{"formula": "h-boron nitride", "sg": "P63/mmc", "case": "Mg replacing B, at the measured lattice, charge +1, spin 1, about C3v symmetry, nucleus: B with 3 N at 1.43 to 1.45 Å, 1.43 Å from the atom with the most spin, mean of 6 alike", "xc": "HSE06", "remark": "in a test radical the isotropic part was over 25% off the all-electron value", "isotropic ¹¹B hyperfine coupling a [MHz]": -5.63, "axial ¹¹B hyperfine coupling b (A∥ = a + 2b) [MHz]": 2.21}
{"formula": "the transition state for diffusion of N into the Si/Ti-terminated Ti5Si3(0001) surface", "case": "the most weakly bound atom of an adsorbed layer of 4.2 N atoms/nm² (2 per cell), with the others left on the surface, between its most stable site up to 2.15 Å deep and that 2.15 to 4.3 Å deep", "xc": "rev-vdW-DF2", "vibrational frequency of N in the fixed host (lower of two modes across the path) [cm⁻¹]": 546, "vibrational frequency of N in the fixed host (higher of two modes across the path) [cm⁻¹]": 609}
{"formula": "3C-silicon carbide", "sg": "F-43m", "case": "Zn replacing Si, N↑ − N↓ equivalent to 3 μB at q = +1 and 2 μB at q = 0", "xc": "HSE06", "remark": "such values missed their lab check", "relaxation energy (charge +1, from the geometry of charge 0) [eV]": 0.29, "Huang Rhys factor (charge +1, from the geometry of charge 0)": 5.6, "effective phonon energy (charge +1, along the +1/0 configuration coordinate) [meV]": 43, "relaxation energy (charge 0, from the geometry of charge +1) [eV]": 0.32, "Huang Rhys factor (charge 0, from the geometry of charge +1)": 5.8, "effective phonon energy (charge 0, along the +1/0 configuration coordinate) [meV]": 47}
{"formula": "WS2 (N = 6) in the AbA–CaC–BcB–CaC–AbA–BcB stacking order", "case": "anion positions in capital letters, lowest atomic plane first", "xc": "HSE06 on r2SCAN+rVV10 geometries", "remark": "not checked against measurements", "mean electrostatic potential at layer 2's atoms minus layer 1's (from the bottom) [mV]": 54.2, "mean electrostatic potential at layer 3's atoms minus layer 2's (from the bottom) [mV]": 49.3, "mean electrostatic potential at layer 4's atoms minus layer 3's (from the bottom) [mV]": -49.2, "mean electrostatic potential at layer 5's atoms minus layer 4's (from the bottom) [mV]": -49.6, "mean electrostatic potential at layer 6's atoms minus layer 5's (from the bottom) [mV]": -54.2}
{"formula": "monoclinic HfO2", "sg": "P21/c", "case": "La on Hf's site next to Zr on Hf's site, charge 0, spin 1/2, about C1 symmetry, nucleus: O with 2 Hf at 2.04 to 2.10 Å, 1 O at 2.09 Å and 1 La at 2.36 Å, with the most spin", "xc": "HSE06", "isotropic ¹⁷O hyperfine coupling a [MHz]": -56.5, "axial ¹⁷O hyperfine coupling b (A∥ = a + 2b) [MHz]": -81.2, "quadrupole coupling eQVzz/h of ¹⁷O [MHz]": -8.20, "field-gradient asymmetry η": 0.33, "net spin on the atom (in its Voronoi cell) [electrons]": 0.489, "net s spin on the atom (in its PAW sphere) [electrons]": 0.010}
{"formula": "Ti(NMe2)4 adsorbed on hydroxylated β-Ga2O3(010), with 5.8 terminal OH and 5.8 bridging OH per nm²", "case": "molecularly adsorbed at 0.73 per nm²", "xc": "HSE06-D3//r2SCAN+rVV10", "remark": "not checked against measurements; partly dissociated, with a bond stretched by over 18%; at best metastable, as a reacted form is lower in r2SCAN+rVV10", "adsorption energy (negative if bound) [eV]": -1.21}
{"formula": "individual Nb adatom at the Ti(0001) B-step with triangular microfacets", "xc": "transition-state theory on PBEsol", "remark": "the same calculation in r2SCAN+rVV10 missed its lab check on barriers; the adatom is metastable, as it's lower once it enters or rearranges the surface", "rate per path of descending the step by a hop (25 °C) [s⁻¹]": 5.1e-11, "rate per path of descending the step by a hop (100 °C) [s⁻¹]": 1.7e-06, "rate per path of descending the step by a hop (250 °C) [s⁻¹]": 0.24, "rate per path of descending the step by a hop (400 °C) [s⁻¹]": 170}
{"formula": "dissociation of adsorbed CH3CH2OH into adsorbed CH3CH2O and H on Ir(111) at an EtCp precoverage of 1.9 nm⁻²", "case": "surface cell area 1.61 nm²", "xc": "harmonic transition-state theory on r2SCAN+rVV10//rev-vdW-DF2", "remark": "the same calculation in rev-vdW-DF2 missed its lab check on clean surfaces' barriers; any barrier to entering the layer is left out", "log10 of the reaction probability per collision from the gas (300 °C, if the layer doesn't block it)": -2.4}
{"formula": "calcium fluoride", "sg": "Fm-3m", "case": "interstitial H, charge +1, D2h symmetry, atom: the defect's H, with 2 F and 2 Ca as neighbours", "xc": "r²SCAN", "distance H···F (to the nearest acceptor that the F-H faces) [Å]": 1.13, "distance F···F (to the nearest acceptor that the F-H faces) [Å]": 2.25, "angle F-H···F (to the nearest acceptor that the F-H faces) [degrees]": 180}
{"formula": "single C atom inserted into amorphous Ru72B28", "case": "one simulation cell, preferred (lowest-energy) site, with Ru at 1.97, 2.00, 2.03, 2.03, 2.11 Å", "xc": "r²SCAN", "remark": "a most stable site has a host atom moved to another place, and a lower one may have been missed; a learned potential made the glass", "vibrational frequency of C in the fixed host (lowest of three modes) [cm⁻¹]": 409, "vibrational frequency of C in the fixed host (middle of three modes) [cm⁻¹]": 570, "vibrational frequency of C in the fixed host (highest of three modes) [cm⁻¹]": 686}
{"formula": "initially clean Mo(110) surface with H at a coverage of 21.5 × 10¹⁴ cm⁻²", "case": "recoil ejection of H from the surface, H knocked outward at 0° to the surface normal, no atom higher, 2 H-Mo bonds to the substrate, 0.84 nm² supercell at 0 K", "xc": "r2SCAN molecular dynamics", "remark": "this method missed its lab check on differences between elements' cohesive energies", "threshold recoil energy [eV]": 2.66, "ratio of the threshold recoil energy to the frozen-atom removal energy": 1.01}
{"formula": "ordered Hf0.5Zr0.5O2", "sg": "P21", "case": "Rh replacing Hf, ordered alloy, under the most favorable growth conditions for the defect, Δμ_Rh = -0.32 eV and Δμ_Hf = -8.85 eV relative to the elemental phases", "xc": "r2SCAN with HSE06 band edges", "remark": "not checked against measurements", "formation energy with Fermi level at valence band top (charge +2) [eV]": -0.57, "formation energy with Fermi level at valence band top (charge +1) [eV]": 0.22, "formation energy with Fermi level at valence band top (charge 0) [eV]": 1.60, "formation energy with Fermi level at valence band top (charge -1) [eV]": 3.67, "formation energy with Fermi level at valence band top (charge -2) [eV]": 7.31, "formation energy with Fermi level at valence band top (charge -3) [eV]": 11.36}
{"formula": "dissociation of adsorbed SiH3I into adsorbed SiH2I and H on Ni/Si-terminated NiSi(010) (b < a < c setting)", "xc": "RPBE//rev-vdW-DF2", "remark": "it probably has a faster way to split", "activation barrier from the adsorbed reactant [eV]": 0.09, "energy of the transition state relative to the gas-phase reactant [eV]": -0.15}
{"formula": "isolated Au adatom at the A step of stepped Pd(111) (square microfacet)", "xc": "transition-state theory on r2SCAN+rVV10 with PBEsol's prefactor", "remark": "this method missed its lab check on barriers; the slab's magnetism may be an artefact; the prefactor is assumed, and may be tenfold off", "rate per path of descending the step by exchange (25 °C) [s⁻¹]": 7200, "rate per path of descending the step by exchange (100 °C) [s⁻¹]": 330000, "rate per path of descending the step by exchange (250 °C) [s⁻¹]": 2.5e+07, "rate per path of descending the step by exchange (400 °C) [s⁻¹]": 2.8e+08}
{"formula": "amorphous InGaZnO4", "case": "O atom (bonded to 1 In, 2 Ga and 1 Zn; to 1 In and 2 Ga without the defect; 3.10 Å from the defect) at an O vacancy with one H 2.3 Å away (charge -1; as H on metal; the missing O was bonded to 1 In and 2 Ga; the metals nearest to the vacant site are Ga at 1.5 Å, Zn at 1.6 Å, Zn at 2.3 Å, Ga at 2.5 Å and Ga at 3.0 Å)", "xc": "r²SCAN", "remark": "such values missed their lab check; a learned potential made the glass; metals trap two of the electrons, and in HSE06 such forms are almost never as stable as charge +1", "quadrupole coupling C_Q of ¹⁷O [MHz]": 3.35, "field-gradient asymmetry η": 0.43}
{"formula": "amorphous TaB2 with one added Li atom", "case": "geometry-optimized from the largest cavities, site average", "xc": "r²SCAN", "remark": "not checked against measurements; a learned potential made the glass; the glass settled further at some sites", "solution energy (against bulk Li) [eV]": -0.15}